Q: What does optB88-vdW give for molybdenum substituting for zirconium in ZrCu5 (P6/mmm, no. 191) (site fraction 1/6)?
A: The N(E) within ~0.4 eV of E_F is 0.697 states/eV per atom.

Task: estimate the r²SCAN result for Cd4Pt4SiGe3 (Pm).
Answer: calculated electronic band gap 0.0 eV

Task: estimate the HSEsol result for a slab cut parallel to the (110) plane of IrPtGe4 (slab thickness of about 8 Å).
Answer: calculated electronic band gap 0.0 eV

Q: What does HSE12s give for a slab cut parallel to the (110) plane of ZrTaRu (thickness ~11 Å, Rh replacing the outermost Ru atoms)?
A: The calculated electronic band gap is 0.0 eV.

Task: estimate the r2SCAN+rVV10 result for the (001) surface of CoCu3Sn6 (P21/c) (18.2 Å film).
Answer: work function φ 4.4 eV

Task: estimate the PBEsol+DMFT result for a (100) slab of Pr2CuO4 (praseodymium cuprate) (I4/mmm, no. 139) (film 5.9 angstroms in thickness).
Answer: maximum PM-phase persistent d-shell moment 0.171 Bohr magnetons, maximum instantaneous local moment of a d shell 0.849 Bohr magnetons and ratio of the quasiparticle effective mass to the band mass 1.024

Task: estimate the HISS result for a (11-20) film of SrAgCu (about 11 Å thick, with Au for the outermost Ag) (remark: doubtful).
Answer: N(E) within ~0.2 eV of E_F 0.343 states/eV per atom

Task: estimate the HSE result for a (100) slab of ScMnSi (P4/nmm, no. 129) (film 7.5 angstroms in thickness) (remark: doubtful).
Answer: work function φ 3.7 eV

Task: estimate the PET-OMat-S (machine-learned potential) result for RhNi4Cu4 (I4/mmm, no. 139) (remark: without LO-TO splitting).
Answer: maximum zone-center phonon frequency (no LO-TO splitting) 250 1/cm

Task: estimate the HSE result for TaMo3W4B4 (Amm2, no. 38).
Answer: calculated electronic band gap 0.0 eV

Task: estimate the GGA-PBEsol result for Nb substituting for Ti in Zr3Ti2Sb3 (P63/mcm) (1 in 8).
Answer: energy of substitution 0.5 eV

Task: estimate the MACE-MPA-0+D3(BJ) (machine-learned potential) result for Al3GaGe2O10 (Cm).
Answer: K_0 191 GPa